{"formula": "Ti9Zn2Cd2N8", "sg": "P-3m1, No. 164", "xc": "DFT-r2SCAN", "density [g/cm³]": 6.21, "energy above competing phases [meV/atom]": 12, "cohesive energy [eV/atom]": 5.59, "states at Fermi level [per eV per atom]": 0.45}
{"formula": "Ba3NaSiS3", "sg": "Pban, No. 50", "xc": "DFT-r2SCAN", "density [g/cm³]": 3.70, "cohesive energy [eV/atom]": 4.40}
{"formula": "CuBe2", "sg": "Fd-3m", "xc": "DFT-r2SCAN", "density [g/cm³]": 5.11, "energy above competing phases [meV/atom]": -32, "cohesive energy [eV/atom]": 3.98, "states at Fermi level [per eV per atom]": 0.14}
{"formula": "SiP2O7", "sg": "P63/m", "measured": "SiP2O7 (AIII, monoclinic, P21/c): density = 3.046 g/cm³ (single crystal, X-ray density, X-ray diffraction)", "xc": "DFT-r2SCAN", "density [g/cm³]": 2.90, "energy above competing phases [meV/atom]": 6, "cohesive energy [eV/atom]": 5.61}
{"formula": "ZnHgMg30Se32", "sg": "Pm-3m, No. 221", "xc": "r2SCAN+rVV10", "density [g/cm³]": 4.50, "energy above competing phases [meV/atom]": 22, "cohesive energy [eV/atom]": 3.63}
{"formula": "beta-thallium indium disulfide", "xc": "r2SCAN+rVV10", "density [g/cm³]": 5.90, "energy above competing phases [meV/atom]": 35, "cohesive energy [eV/atom]": 3.47}
{"formula": "La3N4H3", "sg": "P2, No. 3", "xc": "DFT-r2SCAN", "density [g/cm³]": 5.29, "cohesive energy [eV/atom]": 4.87}
{"formula": "In3TlP4", "sg": "I-42m, No. 121", "xc": "r2SCAN+rVV10", "density [g/cm³]": 5.39, "energy above competing phases [meV/atom]": 54, "cohesive energy [eV/atom]": 3.28}
{"formula": "RuPd4Al4Sn2", "sg": "P-3m1", "xc": "DFT-r2SCAN", "density [g/cm³]": 8.13, "energy above competing phases [meV/atom]": 127, "cohesive energy [eV/atom]": 4.59, "states at Fermi level [per eV per atom]": 0.49}
{"formula": "Pm2Mo3O12", "sg": "C2/c", "xc": "DFT-HSE06", "density [g/cm³]": 5.20, "energy above competing phases [meV/atom]": 22}
{"formula": "AuScGe", "sg": "P63mc, No. 186", "xc": "DFT-r2SCAN", "density [g/cm³]": 9.33, "energy above competing phases [meV/atom]": -51, "cohesive energy [eV/atom]": 4.56, "states at Fermi level [per eV per atom]": 0.14}
{"formula": "CuIr3", "sg": "P63/mmc, No. 194", "case": "non-spin-polarized", "xc": "DFT-r2SCAN", "density [g/cm³]": 19.39, "cohesive energy [eV/atom]": 6.08, "states at Fermi level [per eV per atom]": 1.481}
{"formula": "W4Bi8Te2O29", "sg": "P1, No. 1", "xc": "r2SCAN+U", "density [g/cm³]": 8.73}
{"formula": "Ir2Th2O7", "sg": "Fd-3m, No. 227", "xc": "DFT-r2SCAN", "density [g/cm³]": 11.06, "cohesive energy [eV/atom]": 6.57}
{"formula": "CaYGa4", "sg": "P6/mmm", "xc": "DFT-r2SCAN", "density [g/cm³]": 5.16, "energy above competing phases [meV/atom]": 8, "cohesive energy [eV/atom]": 3.61, "states at Fermi level [per eV per atom]": 0.24}
{"formula": "spinel manganese dioxide", "measured": "MnO2 (phase not stated): density = 5026 kg/m³ (298 K)", "xc": "r2SCAN+U", "density [g/cm³]": 4.40, "energy above competing phases [meV/atom]": 67}
{"formula": "Fe3Al4", "sg": "C2/m", "xc": "DFT-r2SCAN", "density [g/cm³]": 4.85, "energy above competing phases [meV/atom]": -3, "cohesive energy [eV/atom]": 4.30, "states at Fermi level [per eV per atom]": 0.28}
{"formula": "W5B6", "sg": "P63/mmc, No. 194", "xc": "DFT-r2SCAN", "density [g/cm³]": 13.61, "energy above competing phases [meV/atom]": 369, "cohesive energy [eV/atom]": 7.01, "states at Fermi level [per eV per atom]": 0.60}
{"formula": "Co23BeO24", "sg": "P1, No. 1", "xc": "DFT-HSE06", "density [g/cm³]": 5.20, "energy above competing phases [meV/atom]": 11}
{"formula": "Hf9Li3N11", "sg": "P2/m, No. 10", "xc": "DFT-r2SCAN", "density [g/cm³]": 11.57, "energy above competing phases [meV/atom]": 16, "cohesive energy [eV/atom]": 6.75, "states at Fermi level [per eV per atom]": 0.13}
{"formula": "Ga2IrNi", "sg": "P21, No. 4", "xc": "r2SCAN+rVV10", "density [g/cm³]": 12.17, "cohesive energy [eV/atom]": 5.06, "states at Fermi level [per eV per atom]": 0.585}
{"formula": "BaAc5Te8", "sg": "I-4", "xc": "r2SCAN+rVV10", "density [g/cm³]": 7.57, "energy above competing phases [meV/atom]": -15, "cohesive energy [eV/atom]": 4.88, "states at Fermi level [per eV per atom]": 0.56}
{"formula": "Ti9N10", "sg": "Cmmm", "xc": "DFT-r2SCAN", "density [g/cm³]": 5.09, "energy above competing phases [meV/atom]": 36, "cohesive energy [eV/atom]": 6.58, "states at Fermi level [per eV per atom]": 0.33}
{"formula": "Li3CsI4", "sg": "Cmcm, No. 63", "xc": "DFT-r2SCAN", "density [g/cm³]": 3.89, "energy above competing phases [meV/atom]": 53, "cohesive energy [eV/atom]": 2.74}
{"formula": "BiCa4O6", "sg": "R3, No. 146", "xc": "r2SCAN+rVV10", "density [g/cm³]": 4.82, "energy above competing phases [meV/atom]": 182, "cohesive energy [eV/atom]": 5.15}
{"formula": "Ir8Zn7B2", "sg": "I4/mmm", "xc": "DFT-r2SCAN", "density [g/cm³]": 15.13, "energy above competing phases [meV/atom]": 102, "cohesive energy [eV/atom]": 4.85, "states at Fermi level [per eV per atom]": 0.25}
{"formula": "Y2RhGe6", "sg": "Cmce", "xc": "DFT-r2SCAN", "density [g/cm³]": 6.71, "energy above competing phases [meV/atom]": -19, "cohesive energy [eV/atom]": 4.75, "states at Fermi level [per eV per atom]": 0.29}
{"formula": "Al6W", "sg": "Cmcm, No. 63", "xc": "DFT-PBEsol", "density [g/cm³]": 4.92, "energy above competing phases [meV/atom]": 101, "states at Fermi level [per eV per atom]": 0.40}
{"formula": "RbSbTeSe", "sg": "R3m, No. 160", "xc": "r2SCAN+rVV10", "density [g/cm³]": 5.13, "energy above competing phases [meV/atom]": 24, "cohesive energy [eV/atom]": 2.90}
{"formula": "half-Heusler HfPdSn", "sg": "F-43m", "xc": "DFT-r2SCAN", "density [g/cm³]": 10.64, "energy above competing phases [meV/atom]": -173, "cohesive energy [eV/atom]": 5.36}
{"formula": "Zn12Mg5SrN12", "sg": "P-31m, No. 162", "xc": "HSEsol", "density [g/cm³]": 5.79, "energy above competing phases [meV/atom]": 61}
{"formula": "PdNiP4", "sg": "P-1, No. 2", "xc": "r2SCAN+D4", "density [g/cm³]": 5.14, "energy above competing phases [meV/atom]": 23}